We ran r2SCAN+rVV10 on the SrF2 (111) [Fm-3m]/RuAl (111) [Pm-3m] interface (remark: this method missed its lab check) and found that its zero-frequency relative permittivity of the film's bulk crystal in the out-of-plane direction is 6.49 and its bulk ε∞,zz of the film material (z along the film normal) is 2.18.
When 6H-SiC (0001) covered by TiH2 is calculated with r²SCAN, the specific interface energy γi is 1.10 J/m².